compound  symmetry  system  theory  remark  lowest q = 0 optical phonon frequency ν_opt (minus sign if imaginary) [cm-1]
trigonal MgMn5Te6  No. 156  -  SevenNet-0 (machine-learned potential)  -  10.89
trigonal ordered Zr1.5Ti0.5CSn  No. 156  -  GGA-PBEsol  -  67.97
tetragonal Ca2CrO3I  No. 129  -  r2SCAN+rVV10  -  14.22
CS2  Cmce  -  HSE06+D3  -  26.71
trigonal HgSbAs  No. 156  -  r²SCAN  -  46.04
orthorhombic ordered LaCd3Si0.5Ge0.5  No. 38  -  PET-OMat-S (machine-learned potential)  -  35.10
ScTlS2  R-3m  -  MACE-MPA-0 (machine-learned potential)  -  42.08
Pd2CuSn  Pmma  -  PET-MAD-S 1.6 (machine-learned potential)  -  70.38
tetragonal Ru2NiSn  No. 123  -  GGA-PBEsol  -  59.32
monoclinic Cu2HgTiSe2Te2  No. 5  -  MACE-MPA-0 (machine-learned potential)  -  30.42
rhombohedral Pb2CdSnSe4  No. 166  -  SevenNet-l3i5 (machine-learned potential)  -  32.72
cubic LiAc2OsSe6  No. 225  -  SevenNet-0 (machine-learned potential)  -  -101.1
tetragonal TaRh  No. 123  -  GGA-PBEsol  -  139.9
HfTiPd2Ge4  P4mm  -  HSE06  -  83.19
Ir2Rh4Al3Ge3  Pmmm  -  PET-OMat-S (machine-learned potential)  -  37.19
cubic V7Ge  No. 200  -  GGA-PBEsol  -  147.8
tetragonal CoNi5  No. 123  -  GGA-PBEsol  -  115.8
tetragonal Hf4N2O5  No. 108  -  HSE06  -  101.5
MgRh2CoC  P4/mmm  -  GGA-PBEsol  -  108.8
tetragonal BaSr2Lu2O6  No. 139  -  MACE-MPA-0+D3(BJ) (machine-learned potential)  -  -88.27
cubic CrMn3  No. 221  -  GGA-PBEsol  -  182.8
tetragonal Mn5Ga2Al  No. 139  -  rVV10  not the ground state  156.9
monoclinic C7H5IO2  No. 4  -  PET-OMat-S+D3(BJ) (machine-learned potential)  -  29.11
cubic Sr2FeWSe6  No. 225  -  PET-OMat-S (machine-learned potential)  -  -86.28
tetragonal Cu2Bi2O2SSe  No. 99  -  MACE-MPA-0+D3(BJ) (machine-learned potential)  -  54.33
monoclinic CaClI  No. 12  -  rev-vdW-DF2  -  41.46
TiPt3SiGe  P-6m2  -  MACE-MPA-0 (machine-learned potential)  -  -102.2
tetragonal MoCoCu2  No. 123  -  MACE-MPA-0 (machine-learned potential)  -  71.40
tetragonal RaAgSH  No. 129  -  PET-MAD-S 1.6 (machine-learned potential)  -  40.92
trigonal SrGaSiH  No. 156  -2.4% biaxial strain in the (10-10) plane  PET-MAD-S 1.6+D3(BJ) (machine-learned potential)  -  139.2
monoclinic ordered CuIn0.5Al0.5O2  No. 10  -  GGA-PBEsol  -  53.85
triclinic V9Se8  No. 1  -  PET-OMAD-S (machine-learned potential)  -  81.07